{"formula": "hexagonal YRh3SiB", "sg": "P-6m2", "xc": "r²SCAN", "B-site V_zz [×10²¹ V/m²]": -0.73, "asymmetry parameter η of the B EFG tensor": 0.00, "magnitude of e²qQ/h at the B site [MHz]": 0.714, "highest NQR transition frequency for B [MHz]": 0.357}
{"formula": "trigonal Sn3As2Te6", "sg": "P-3", "case": "Sn-119 Mossbauer data", "xc": "r2SCAN+rVV10", "site-averaged isomer shift δ_IS (CaSnO3 or SnO2 reference) [mm/s]": 3.61}
{"formula": "CaFe2Al10", "sg": "Cmcm", "xc": "r²SCAN", "average Bader volume per Ca atom [Å^3]": 13.0, "average Bader volume per Fe atom [Å^3]": 25.9, "average Bader volume per Al atom [Å^3]": 13.8}
{"formula": "orthorhombic BaSrCu2Sn4", "sg": "Amm2", "xc": "r²SCAN", "imaginary part of the interband dielectric function at 0.5 eV": 37, "imaginary part of the interband dielectric function at 0.75 eV": 19, "imaginary part of the interband dielectric function at 1 eV": 17, "imaginary part of the interband dielectric function at 1.25 eV": 18, "imaginary part of the interband dielectric function at 1.5 eV": 14, "imaginary part of the interband dielectric function at 2 eV": 16}
{"formula": "cubic Cs2CdSnI6", "sg": "Fm-3m", "xc": "r2SCAN+rVV10", "shortest Cd–I bond length [Å]": 2.96, "shortest Sn–I bond length [Å]": 3.08, "shortest Cs–I bond length [Å]": 4.27}
{"formula": "monoclinic Na2LiPdF6", "sg": "P2_1/c", "xc": "r²SCAN", "net magnetization [T]": 0.10}
{"formula": "cubic ZrNi4Cu", "sg": "F-43m", "xc": "r²SCAN", "Zr-site V_zz [×10²¹ V/m²]": 0.00, "Ni-site V_zz [×10²¹ V/m²]": -1.75, "asymmetry parameter η of the Ni EFG tensor": 0.00, "magnitude of e²qQ/h at the Ni site [MHz]": 6.85, "highest NQR transition frequency for Ni [MHz]": 3.42, "Cu-site V_zz [×10²¹ V/m²]": 0.00}
{"formula": "monoclinic SrSc2F8", "sg": "C2/m", "xc": "r²SCAN", "electron effective mass m_n* (density of states) [m0]": 6.9, "N_C (300 K) [cm⁻³]": 4.6e+20, "energy offset of the second conduction band from the first [eV]": 0.10, "effective mass of holes [m0]": 8.1, "valence-band density-of-states effective mass [m0]": 7.5, "VB effective density of states at 300 K [cm⁻³]": 5.2e+20}
{"formula": "type-II clathrate elemental silicon", "sg": "Fd-3m", "xc": "r2SCAN+SOC", "valence-band spin-splitting energy [meV]": 0.00, "valence-band spin-splitting strength α_v [eV Å]": 0.00, "split-off gap in the conduction band [eV]": 0.019, "spin splitting Δ_CB [meV]": 0.00, "linear spin-splitting coefficient of the conduction band [eV Å]": 0.00}
{"formula": "MgCrSi4O10", "sg": "P4/ncc", "xc": "r2SCAN+U", "hydrostatic pressure coefficient of the energy gap [meV/GPa]": -10.6, "calculated change in band gap per unit volumetric strain [eV]": 1.25, "calculated dE_g^dir/d ln V [eV]": 1.28, "logarithmic volume derivative of the magnetic moment": 0.06, "bulk modulus [GPa]": 118}
{"formula": "tetragonal Mo5Rh4Pd", "sg": "P4/mmm", "xc": "r²SCAN", "calculated VBM–CBM gap [eV]": 0.00}
{"formula": "monoclinic Rb5KI6", "sg": "C2/m", "xc": "r2SCAN+rVV10 shifted to the HSE06 gap", "long-wavelength limit of the optical refractive index n_∞": 1.70, "ε_∞": 2.90, "RI at 589 nm": 1.74, "optical birefringence (λ → ∞)": 0.000, "birefringence at 589 nm": 0.000, "ν_d": 27}
{"formula": "orthorhombic MgHgTe2", "sg": "Pmn2_1", "xc": "r2SCAN+rVV10", "electron effective mass along [100] [m0]": 0.10, "electron effective mass along b [m0]": 0.13, "effective mass of electrons along the crystallographic c axis [m0]": 0.14}
{"formula": "orthorhombic BaScZn10", "sg": "Pmmm", "xc": "r²SCAN", "average Bader volume per Ba atom [Å^3]": 25.5, "average Bader volume per Sc atom [Å^3]": 13.2, "average Bader volume per Zn atom [Å^3]": 17.2}
{"formula": "orthorhombic ZrBrCl2", "sg": "Amm2", "xc": "r2SCAN+SOC", "r2SCAN band gap with spin-orbit coupling [eV]": 0.35}
{"formula": "Ti2Fe3Al", "sg": "P63/mmc", "xc": "r²SCAN", "plasma energy [eV]": 2.90, "√⟨v_F²⟩ [×10⁵ m/s]": 3.17, "product of electrical resistivity ρ and carrier mean free path λ [×10⁻¹⁶ Ω m²]": 19.8, "plasma frequency along the direction where it is lowest [eV]": 2.52, "max. plasma freq. [eV]": 3.53, "resistivity–mean free path product along the best axis [×10⁻¹⁶ Ω m²]": 13.3}
{"formula": "Zr4Rh", "sg": "Cc", "xc": "r²SCAN", "shortest Zr–Rh bond length [Å]": 2.72, "minimum Zr–Zr interatomic distance [Å]": 2.98}
{"formula": "monoclinic Mo2NiPd8", "sg": "C2/m", "xc": "r²SCAN", "ΔE_f [eV atom⁻¹]": -0.03}
{"formula": "rhombohedral K2NaVI6", "sg": "R-3", "xc": "r2SCAN+U+rVV10", "μ_V [μ_B]": 2.01}
{"formula": "monoclinic C11H14Cl2O", "sg": "P2_1", "xc": "r2SCAN+rVV10", "3p-projected electron count per Cl site in the occupied bands": 5.1, "centroid of the occupied Cl 3p PDOS (E_VBM = 0) [eV]": -2.64}
{"formula": "rhombohedral Ba2CaSi2O6", "sg": "R-3m", "xc": "r²SCAN", "average Bader volume per Ba atom [Å^3]": 26.7, "average Bader volume per Ca atom [Å^3]": 10.9, "average Bader volume per Si atom [Å^3]": 6.8, "average Bader volume per O atom [Å^3]": 17.2}
{"formula": "orthorhombic aluminium monotelluride (AlTe)", "sg": "Fmm2", "xc": "r2SCAN+rVV10", "Al-site V_zz [×10²¹ V/m²]": -3.36, "asymmetry parameter η of the Al EFG tensor": 0.01, "magnitude of e²qQ/h at the Al site [MHz]": 11.9, "highest NQR transition frequency for Al [MHz]": 3.58, "Te-site V_zz [×10²¹ V/m²]": -13.4, "asymmetry parameter η of the Te EFG tensor": 0.07}
{"formula": "rhombohedral BaCa6O(PO4)4", "sg": "R-3m", "xc": "r²SCAN", "bulk/shear modulus ratio": 1.94, "longitudinal speed of sound [km/s]": 6.88, "transverse sound velocity [km/s]": 3.80, "average elastic wave velocity v_m [km/s]": 4.24, "Debye temperature [K]": 537, "κ_min [W m-1 K-1]": 1.5}
{"formula": "Hf2FeRh", "sg": "P4/mmm", "xc": "r²SCAN", "450 nm reflectance [%]": 45, "550 nm reflectance [%]": 46, "633 nm reflectance [%]": 47, "650 nm reflectance [%]": 48}
{"formula": "monoclinic Y2Ag5F12", "sg": "C2/m", "xc": "r2SCAN shifted to the HSE06 gap", "principal refractive index at 589 nm (axis inclined 26° to c)": 1.65, "refractive index for 589 nm light polarised at an angle of 3° to the b-axis": 1.99, "refractive index for 589 nm light polarised at an angle of 25° to the a-axis": 2.28}
{"formula": "monoclinic C3H14Cl5N", "sg": "Cc", "xc": "r2SCAN+rVV10", "conduction-band effective mass [m0]": 0.64}
{"formula": "ScAlCO", "sg": "P63mc", "xc": "r2SCAN shifted to the HSE06 gap", "refractive index for 589 nm light polarised normal to the c axis": 2.81, "refractive index along the c axis at 589 nm": 2.51}
{"formula": "triclinic barium ethanedioate (BaC2O4)", "sg": "P-1", "xc": "r2SCAN shifted to the HSE06 gap", "long-wavelength limit of the optical refractive index n_∞": 1.65, "ε_∞": 2.73, "RI at 589 nm": 1.67, "optical birefringence (λ → ∞)": 0.297, "birefringence at 589 nm": 0.315, "ν_d": 52}
{"formula": "Fr5Rb3H8", "sg": "R-3m", "xc": "r²SCAN", "r²SCAN bandgap excluding SOC [eV]": 2.31}
{"formula": "monoclinic Na2EuIO6", "sg": "P2_1/c", "xc": "r²SCAN", "Na-site V_zz [×10²¹ V/m²]": -0.71, "asymmetry parameter η of the Na EFG tensor": 0.20, "magnitude of e²qQ/h at the Na site [MHz]": 1.78, "highest NQR transition frequency for Na [MHz]": 0.896, "I-site V_zz [×10²¹ V/m²]": 1.06, "asymmetry parameter η of the I EFG tensor": 0.53}
{"formula": "monoclinic BaSr2CoF8", "sg": "P2/m", "xc": "r2SCAN+U", "G [GPa]": 28.1, "Young's modulus [GPa]": 74.6, "Poisson's ratio σ": 0.33, "volumetric mass density [g/cc]": 4.63, "bulk modulus [GPa]": 71.0, "universal anisotropic index": 0.24}
{"formula": "monoclinic CsAc(CO3)2", "sg": "C2/c", "xc": "r²SCAN", "ΔE_f [eV atom⁻¹]": -2.32}